bare TiN(100) slab, MoO2Cl2 adsorbed on a full inhibitor layer of 1,3-dimethylimidazol-2-ylidene (bound by IMe → C5H7N2* + ½ H2; 3.4 per nm²), less one molecule per cell,, 1.78 nm² of surface per supercell by r²SCAN+rVV10 (remark: its electronic state is in doubt) => minimum Mo(molecule)–N(surface) distance 2.17 angstrom, minimum O(molecule)–Ti(surface) distance 1.90 angstrom, z-position of the precursor Mo relative to the top heavy atom of the undisturbed layer -2.4 angstrom, Bader charge of the adsorbate -1.59 e